First-principles data

* Hf2ZrSe6 (Immm, orthorhombic): MACE-MPA-0 (machine-learned potential) formation energy -1.01 eV per atom
* GaAl3B2N6 (P3m1, trigonal): PET-MAD-S 1.6 (machine-learned potential) formation energy -1.07 eV per atom
* Mg3S2Se (I-4m2): PBEsol formation energy -1.34 eV per atom
* Ti6AlSiC4 (P-6m2, hexagonal): WC formation energy -0.92 eV per atom
* Re2Al (I4/mmm, tetragonal): PBEsol formation energy -0.26 eV per atom
* Ti2SnCN2 (P3m1, trigonal): MACE-MPA-0 (machine-learned potential) formation energy -0.59 eV per atom
* TaNb4N5 (Cm): r²SCAN formation energy -1.38 eV per atom
* NaCl-type gallium mononitride: PBE formation energy 0.02 eV per atom [observed: GaN (P63mc): formation enthalpy -37.7 kcal/mol (N2 equilibrium pressure)]
* Ni3Si5As (P3m1, trigonal): PBEsol formation energy -0.37 eV per atom
* Hf4Co7Ge6 (Im-3m, cubic): PBE (remark: doubtful: it includes the strain energy of another functional's geometry) formation energy -0.58 eV per atom
* AgAuRe2O8 (I-4): MACE-MPA-0+D3(BJ) (machine-learned potential) (remark: doubtful: it relaxed to a cell whose proportions differ from the given one's by over 8%) formation energy -1.29 eV per atom
* LuPd2Si2 (I4/mmm, tetragonal): r²SCAN formation energy -0.92 eV per atom